{"formula": "AlWC₂", "sg": "#156", "xc": "DFT (r2SCAN)", "D(E) averaged from about 0.4 eV below to about 0.4 eV above EF [states/eV per atom]": 0.358}
{"formula": "RhCaSi", "sg": "#129", "xc": "DFT (r2SCAN)", "D(E) averaged from about 0.4 eV below to about 0.4 eV above EF [states/eV per atom]": 0.489}
{"formula": "Ni₂Zr₂GeSb", "sg": "#122", "xc": "HISS", "D(E) averaged from about 0.4 eV below to about 0.4 eV above EF [states/eV per atom]": 0.282}
{"formula": "Ni₂Mo₃N", "sg": "#213", "case": "O on the N site, 1 of 4 replaced", "xc": "hybrid DFT (HSE06)", "remark": "doubtful: the average over energy may be far from the value at the Fermi level itself, and can even change the other way", "D(E) averaged from about 0.4 eV below to about 0.4 eV above EF [states/eV per atom]": 0.385}
{"formula": "Au₄MgSr₂Ge₃", "sg": "#115", "xc": "HISS", "D(E) averaged from about 0.4 eV below to about 0.4 eV above EF [states/eV per atom]": 0.311}
{"formula": "Ga₅MoSc₂", "sg": "#107", "xc": "r2SCAN+SOC", "D(E) averaged from about 0.4 eV below to about 0.4 eV above EF [states/eV per atom]": 0.399}
{"formula": "CuNi₇Co₆", "sg": "#156", "case": "Zn on the Co site (site 1 of 6), dopant: Zn, 16.7%", "xc": "hybrid DFT (HSE06)", "remark": "doubtful: the cell isn't fully relaxed", "D(E) averaged from about 0.4 eV below to about 0.4 eV above EF [states/eV per atom]": 0.378, "spin polarization around the Fermi energy [%]": -40.27, "total spin moment per cell [Bohr magnetons]": 15.7, "largest local magnetic moment (spin contribution) [Bohr magnetons]": 2.148}
{"formula": "Nb₂ScBa₃O₉", "sg": "#164", "case": "La on the Ba site (site 2 of 2), 1 of 6 replaced", "xc": "DFT (r2SCAN)", "D(E) averaged from about 0.4 eV below to about 0.4 eV above EF [states/eV per atom]": 0.253}